Computed values

With HSE06 on r2SCAN+rVV10 geometries, we obtain for P42/nmc-phase ZrO2 whose cation sites are 9.38% Cd and whose O sites are 4.69% vacant, the vacancies compensating the dopant (0 GPa, Zr29Cd3O61 quasirandom supercell, single configuration) (remark: not checked against measurements; the tetragonal cell is distorted, and is tetragonal only on average) a calculated Eg (counting any defect levels) of 4.93 eV.
With PBEsol, we obtain for antipolar orthorhombic (Pbca) Hf0.5Zr0.5O2 with Ce on 18.8% of the cation sites (stress-free, one quasi-random Hf13Zr13Ce6O64 cell) (remark: not checked against measurements) a calculated Eg (counting any defect levels) of 2.06 eV.
Calculations on a bilayer of GaSe-type Ga2SSe (Se-Ga-Ga-S from the bottom) on H-MoTe2 in AbA CbbC stacking (stacking written from the bottom layer up, anion sites capitalized, lattice mismatch fully accommodated by strain) with r2SCAN+rVV10 (remark: not checked against measurements) yield a calculated Eg of 1.03 eV.
Calculations on perovskite CaZrO3 ((110) film at -2% biaxial strain, space group Pnma) with HSE06 on r2SCAN+rVV10 geometries (remark: not checked against measurements) yield a calculated Eg of 5.66 eV.
Calculations on polar orthorhombic (Pca21) HfO2 with Mg on 3.12% of the cation sites and compensating vacancies on 1.56% of the O sites ((001) film, -2% biaxial strain, one Hf31MgO63 SQS) with HSE06 on r2SCAN+rVV10 geometries (remark: not checked against measurements) yield a calculated Eg (counting any defect levels) of 5.39 eV.
With HSE06 on r2SCAN+rVV10 geometries, we obtain for P42/nmc-phase Hf0.5Zr0.5O2 whose cation sites are 6.25% Gd and whose O sites are 1.56% vacant, the vacancies compensating the dopant (in-plane cell vectors of the polar phase's (111) plane scaled by -2% biaxial strain, own orientation of lowest energy, one special quasi-random Hf15Zr15Gd2O63 cell) (remark: not checked against measurements; the tetragonal cell is distorted, and is tetragonal only on average; 4f levels left out) a calculated Eg (counting any defect levels) of 5.72 eV.
Calculations on (Ge, Ti) co-doped monoclinic Hf0.5Zr0.5O2 (P21/c) with 3.12% Ge and 3.12% Ti on the cation sites (0 GPa, Hf15Zr15GeTiO64 quasirandom supercell, single configuration) with LDA (remark: not checked against measurements) yield a calculated Eg (counting any defect levels) of 3.06 eV.
With HSE06 on r2SCAN+rVV10 geometries, we obtain for rutile-structured TiO2 with Ti-site Ce substitution (2 in 8 f.u.) (single quasirandom supercell with P1 symmetry at zero stress) (remark: not checked against measurements; the rutile cell is partly reconstructed) a calculated Eg of 3.37 eV.
Calculations on tetragonal HfO2:Ce (P42/nmc, Ce at 25% of cations) (0 GPa, Hf24Ce8O64 quasirandom supercell, single configuration) with HSE06 (remark: not checked against measurements; the tetragonal cell is distorted, and is tetragonal only on average) yield a calculated Eg (counting any defect levels) of 3.88 eV.
With HSE06 on r2SCAN+rVV10 geometries, we obtain for La- and F-doped o-ZrO2 (Pca2₁), La on 12.5% of cation sites and F on 6.25% of anion sites (stress-free, single Zr28La4O60F4 special quasirandom structure, lowest-barrier path found without constraints for polarization reversal in 32 formula units) a calculated Eg (at the transition state) of 5.54 eV.
With r2SCAN+rVV10, we obtain for layered hexagonal (held flat) GaN with Sc on 16.7% of the cation sites (clamped to the wurtzite phase's (0001) plane at +2% biaxial strain, one quasi-random Ga40Sc8N48 cell) (remark: the same calculation in HSE06 missed its lab check) a calculated Eg (counting any defect levels) of 2.16 eV.
With HSE06 on r2SCAN+rVV10 geometries, we obtain for wurtzite AlN doped with In (25% of all cation sites), with the dopants filling adjacent c-planes in sequence (unstrained Al36In12N48 supercell) (remark: this method missed its lab check) a calculated Eg (counting any defect levels) of 2.62 eV.